Simulation summary

Ir$_{3}$SiO$_{8}$ [Immm, orthorhombic], using the Ir$_{3}$RuO$_{8}$ cell parameters / HSE06 hybrid DFT / average DOS within approximately ±0.4 eV of the Fermi level 0.279 states/eV per atom
Rh$_{2}$AgGe (rhodium silver germanide) [P4/mmm, tetragonal], P4/mmm ordering, 33% unlike pairs / DFT (PBEsol) / average DOS within approximately ±0.4 eV of the Fermi level 0.490 states/eV per atom / energy relative to the Fm-3m ordering -78.37 meV per atom
NbMo$_{2}$O$_{8}$ (niobium molybdenum oxide) [P-3m1, trigonal] / DFT-LDA / average DOS within approximately ±0.4 eV of the Fermi level 0.281 states/eV per atom
CuNiO$_{2}$ (copper nickel oxide) [Pmmm, orthorhombic], under uniaxial strain of +1% in the [010] direction / r²SCAN+rVV10 / average DOS within approximately ±0.4 eV of the Fermi level 0.493 states/eV per atom
VF$_{3}$ (vanadium fluoride) [Pm-3m, cubic], FM configuration / r2SCAN meta-GGA / average DOS within approximately ±0.4 eV of the Fermi level 0.606 states/eV per atom / spin polarization P close to the Fermi level 100 % / maximum local spin moment 1.543 μB
Zn$_{2}$SbTi$_{3}$O$_{8}$ [R-3m, rhombohedral], biaxial ε$_{∥}$ = +2%, (10-10) plane / HSE06 hybrid DFT / average DOS within approximately ±0.4 eV of the Fermi level 0.198 states/eV per atom
intermetallic HfZr$_{6}$In [Amm2, orthorhombic], ε = +1.6% along [001], all other strain components zero / DFT (PBEsol) / average DOS within approximately ±0.4 eV of the Fermi level 1.241 states/eV per atom / E(ε) − E(0) 2.919 meV per atom / axial stress under uniaxial loading (tensile positive) 2.482 GPa
Sr$_{3}$Cr$_{2}$N$_{8}$ (strontium chromium nitride) [R-3m, rhombohedral], using the Sr$_{3}$Cr$_{2}$O$_{8}$ cell parameters / r2SCAN meta-GGA / average DOS within approximately ±0.4 eV of the Fermi level 0.203 states/eV per atom / spin polarization P close to the Fermi level -87.32 % / maximum local spin moment 0.792 μB
Ag3Cu3Pt [Cmcm], +1% biaxial strain in the (100) plane, other dimensions held / optPBE-vdW / average DOS within approximately ±0.4 eV of the Fermi level 0.314 states/eV per atom / E(ε) − E(0) 2.254 meV per atom / mean biaxial stress (tension positive) 2.437 GPa
Ni$_{5}$CuSb$_{2}$ (nickel copper antimonide) [R-3m, rhombohedral], R-3m ordering, 50% unlike pairs / r2SCAN meta-GGA / average DOS within approximately ±0.4 eV of the Fermi level 0.782 states/eV per atom / total energy minus that of the R-3m configuration in which 100% of pairs are unlike 114.8 meV per atom
AlB$_{5}$N$_{5}$As [P-6m2, hexagonal], using the AlB$_{5}$N$_{5}$P cell parameters / rev-vdW-DF2 / average DOS within approximately ±0.4 eV of the Fermi level 0.064 states/eV per atom
intermetallic Ta$_{2}$Co$_{5}$NiAl$_{4}$ [I4/mmm, tetragonal] / HSE06 hybrid DFT / average DOS within approximately ±0.4 eV of the Fermi level 0.280 states/eV per atom
IrMoO$_{5}$ (iridium molybdenum oxide) [Pmma, orthorhombic] / DFT (PBEsol) / average DOS within approximately ±0.4 eV of the Fermi level 0.355 states/eV per atom
intermetallic Pd$_{5}$Ag$_{2}$Cu$_{2}$Sn$_{3}$ [Imm2, orthorhombic], under uniaxial strain of -2.4% in the [001] direction / DFT (PBEsol) / average DOS within approximately ±0.4 eV of the Fermi level 0.394 states/eV per atom / E(ε) − E(0) 1.169 meV per atom / axial stress under uniaxial loading (tensile positive) -0.965 GPa
NpAlGa [P6/mmm], +3.6% biaxial strain in the (0001) plane / optB86b-vdW / average DOS within approximately ±0.4 eV of the Fermi level 1.533 states/eV per atom / spin polarization P close to the Fermi level 33.90 % / maximum local spin moment 3.701 μB
intermetallic Ti$_{2}$NbCo$_{6}$Ni$_{3}$ [R3m, rhombohedral], biaxial ε$_{∥}$ = +0.5%, (11-20) plane / r2SCAN meta-GGA / average DOS within approximately ±0.4 eV of the Fermi level 0.948 states/eV per atom / E(ε) − E(0) 0.799 meV per atom / mean biaxial stress (tension positive) 2.172 GPa